[PBEsol+D3] Ag₂GaAlS₄ (space group I4̄): cell volume per atom = 20.6 Å^3/atom
[DFT (PBEsol)] Pd₃Pt₃Ag₂ (space group C2/m): transverse elastic wave velocity in the polycrystal = 2.103 km/s, θD from the mean sound velocity = 284.9 K
[DFT (PBEsol)] CsK₃Zn₂Se₄ (space group Cm): theoretical bandgap = 2.12 eV
[SevenNet-0 (machine-learned potential)] Ag2In (space group Cmcm), +1.5% biaxial strain in the (001) plane: min. optical phonon freq. at Γ (imag. as negative) = 47.95 cm^-1